formula, system, functional, remark, result
Cl at a Σ3(110) twist GB in bcc Mo, 0.84 nm² per solute atom, r2SCAN meta-GGA, not checked against measurements, E(solute at its most stable site on either fracture surface) − E(solute on a substitutional site in bulk Mo) -6.29 eV
W at the coincidence interface of Mo(001) with TiN(001), "one solute atom per 0.79 nm², matched at 8:9 surface cells, rotated by 45°, TiN strained by -0.7% and -0.7%", r2SCAN meta-GGA, "not checked against measurements; an idealized interface, with no sites tried inside the TiN", "E_seg^FS, solute from a bulk substitutional site in Mo to the TiN fracture surface (negative = binding) 5.07 eV"